DFT results

We ran DFT-r2SCAN on FePbTeO6 (space group P-31m) (remark: doubtful) and found that its magnetization M is 0.25 Bohr magnetons per atom.
We ran TASK on Mg2Cu3Si-type Mn2Co3Ge and found that its magnetization M is 2.22 Bohr magnetons per atom.
When Y2MnS4 (space group Cmc21) (ferromagnetic configuration) is calculated with DFT-HSE06, the magnetization M is 0.71 Bohr magnetons per atom.
When MnAlBSnO6 (space group R3) (on the lattice of HgAlBSnO6) is calculated with DFT-HSE06, the magnetization M is 0.50 Bohr magnetons per atom.
We ran LAK on VFeRhPt (space group Pmmm) (12 GPa) (remark: doubtful) and found that its magnetization M is 0.43 Bohr magnetons per atom.
We ran DFT-r2SCAN on Ba2Cu2Cr2TeS5 (space group Pm) and found that its magnetization M is 0.50 Bohr magnetons per atom.
We ran DFT-PBEsol on Ca2MnSbO6 (space group C2/m) (remark: not the ground state) and found that its magnetization M is 0.40 Bohr magnetons per atom.
When Sr2OsRhO6 (space group R-3) is calculated with DFT-HSE06, the magnetization M is 0.30 Bohr magnetons per atom.